First-principles data

Compound & Functional & Remark & Result \\
\hline
V_O defect in amorphous In-Ga-Zn oxide, In/Ga/Zn = 3/1/1 & DD-PBE0 + transition-state theory with r2SCAN prefactors & a learned potential made the glass; not checked against measurements & σ$_{Ea}$ of the defect diffusion coefficient over samples, charge +2, 100 to 400 °C 0.29 eV \\
H_i in a-In-Sn-Zn-O (In:Sn:Zn = 4:1:1) & HSE06 + transition-state theory with r2SCAN prefactors & a learned potential made the glass; the activation energy is too high, to judge by measurements on In-Ga-Zn oxides & σ$_{Ea}$ of the defect diffusion coefficient over samples, charge +1, 100 to 400 °C 0.10 eV \\